[GGA-PBEsol] individual In atom on the (0001) surface of Hf: distance to the nearest Hf atom (at the easiest hop's saddle) = 2.93 Å, height above the clean surface's outermost atom (at the easiest hop's saddle) = 2.36 Å, magnitude of its Hirshfeld spin moment (at the easiest hop's saddle) = 0.00 μB